Mn₂CoSn₃ (No. 65) was studied in DFT-r2SCAN, where its E_f equals 0.0 eV atom⁻¹.
Within DFT-r2SCAN, G-phase MnAl₁₂ is found to have an E_f of -0.1 eV atom⁻¹.
Within DFT-r2SCAN, LiCoN (No. 62) is found to have an E_f of -0.3 eV atom⁻¹.
YGa₆ (No. 125) was studied in DFT-r2SCAN, where its E_f equals -0.3 eV atom⁻¹.
Within DFT-r2SCAN, ZrNbGa₆ (No. 123) is found to have an E_f of -0.4 eV atom⁻¹.
Ba2AlGe2 (C2/m) was studied in DFT-r2SCAN, where its E_f equals -0.4 eV atom⁻¹.
Pb2TeO5 (C2/c) was studied in DFT-r2SCAN, where its E_f equals -1.3 eV atom⁻¹.
Within DFT-r2SCAN, LaCuGa2 (Cmcm) is found to have an E_f of -0.6 eV atom⁻¹.
Within DFT-r2SCAN, LiBaN (No. 62) is found to have an E_f of -0.5 eV atom⁻¹.
Within r2SCANh, Ge₂Te₃ (No. 147) is found to have an E_f of -0.1 eV atom⁻¹.
B2 ScAl (Pm-3m) was studied in DFT-r2SCAN, where its E_f equals -0.5 eV atom⁻¹.
Ca₃Pt₄Cd₈ (No. 225) was studied in DFT-r2SCAN, where its E_f equals -0.6 eV atom⁻¹.
Ca₁₂PdV₇O₃₂ (No. 1) was studied in DFT-r2SCAN, where its E_f equals -2.9 eV atom⁻¹.
MnCu₈ (No. 139) was studied in r2SCAN+rVV10, where its E_f equals 0.0 eV atom⁻¹.
SrIr (No. 63) was studied in r2SCAN+rVV10, where its E_f equals -0.3 eV atom⁻¹.
Within DFT-r2SCAN, AgZn₂GaO₄ (No. 31) is found to have an E_f of -1.5 eV atom⁻¹.